Within RPBE//rev-vdW-DF2, dissociation of adsorbed CHNH2 into CNH2* and H* on Si-terminated NbSi2(10-12) (remark: the surface itself rearranges) is found to have an ETS − EIS, with the adsorbed reactant as initial state of 0.75 eV.
the reaction CH2CH(CH)O* + O* → CHCH(CH)O* + OH* on Ir(211) was studied in optB88-vdW//rev-vdW-DF2 (remark: the same calculation in rev-vdW-DF2 missed its lab check), where its reaction barrier referenced to the separately adsorbed reactants equals 1.66 eV.